1. TlTbSe2 (space group R-3m): r²SCAN+rVV10 frequency of the highest phonon mode 199 cm^-1, highest LO phonon frequency at Γ 199 cm^-1, ⟨ωph⟩ 102 cm^-1, first-moment Debye temperature 195 K, widest phononic band gap 6 cm^-1, zero-point energy 18.9 meV/atom
2. Fe₂Sn(PO₄)₃ (space group R3̄c, rhombohedral): r²SCAN+U (remark: Force constants that were fitted to randomly displaced supercells do give a clearly imaginary mode, which these waves may have missed) frequency of the highest phonon mode 1237 cm^-1, highest LO phonon frequency at Γ 1237 cm^-1, ⟨ωph⟩ 467 cm^-1, first-moment Debye temperature 896 K, widest phononic band gap 246 cm^-1, zero-point energy 86.9 meV/atom
3. Sc₃TlB (space group Pm3̄m, cubic): DFT-r2SCAN frequency of the highest phonon mode 525 cm^-1, ⟨ωph⟩ 214 cm^-1, first-moment Debye temperature 410 K, widest phononic band gap 104 cm^-1, zero-point energy 39.8 meV/atom, specific heat cv at 298 K 0.317 J/(g K)
4. AgAuTeS₃ (space group P2₁/m, monoclinic): DFT-r2SCAN (remark: may be too low, without LO-TO splitting) frequency of the highest phonon mode 341 cm^-1
5. Ni(VO)₂(PO₄)₂ (space group P2₁/c, monoclinic): r²SCAN+U frequency of the highest phonon mode 1221 cm^-1, highest LO phonon frequency at Γ 1220 cm^-1, ⟨ωph⟩ 485 cm^-1, first-moment Debye temperature 930 K, widest phononic band gap 149 cm^-1, zero-point energy 90.2 meV/atom
6. YBiO₃ (space group R3̄, rhombohedral): DFT-r2SCAN frequency of the highest phonon mode 612 cm^-1, highest LO phonon frequency at Γ 612 cm^-1, ⟨ωph⟩ 271 cm^-1, first-moment Debye temperature 519 K, widest phononic band gap 0 cm^-1, zero-point energy 50.3 meV/atom
7. Cu₃AsS₄ (space group P4̄3m, cubic): DFT-r2SCAN frequency of the highest phonon mode 331 cm^-1, ⟨ωph⟩ 193 cm^-1, first-moment Debye temperature 371 K, widest phononic band gap 63 cm^-1, zero-point energy 35.9 meV/atom, specific heat cv at 298 K 0.465 J/(g K)
8. Ag₂SiP₂ (space group I4̄2d, tetragonal): DFT-r2SCAN frequency of the highest phonon mode 527 cm^-1, highest LO phonon frequency at Γ 527 cm^-1, ⟨ωph⟩ 220 cm^-1, first-moment Debye temperature 421 K, widest phononic band gap 35 cm^-1, zero-point energy 40.9 meV/atom
9. K₃O(NO₂) (space group I4cm, tetragonal): DFT-r2SCAN frequency of the highest phonon mode 1255 cm^-1, ⟨ωph⟩ 278 cm^-1, first-moment Debye temperature 533 K, widest phononic band gap 476 cm^-1, zero-point energy 51.7 meV/atom, specific heat cv at 298 K 0.819 J/(g K)
10. Ag2MgSnSe4 (space group I-4): r²SCAN+rVV10 frequency of the highest phonon mode 298 cm^-1, highest LO phonon frequency at Γ 298 cm^-1, ⟨ωph⟩ 138 cm^-1, first-moment Debye temperature 264 K, widest phononic band gap 34 cm^-1, zero-point energy 25.6 meV/atom
11. Cd2GeSiAs4 (space group I-4): r²SCAN+rVV10 frequency of the highest phonon mode 397 cm^-1, highest LO phonon frequency at Γ 389 cm^-1, ⟨ωph⟩ 178 cm^-1, first-moment Debye temperature 342 K, widest phononic band gap 98 cm^-1, zero-point energy 33.2 meV/atom
12. CaPtF₆ (space group R3̄, rhombohedral): DFT-r2SCAN frequency of the highest phonon mode 648 cm^-1, highest LO phonon frequency at Γ 648 cm^-1, ⟨ωph⟩ 290 cm^-1, first-moment Debye temperature 557 K, widest phononic band gap 218 cm^-1, zero-point energy 54.0 meV/atom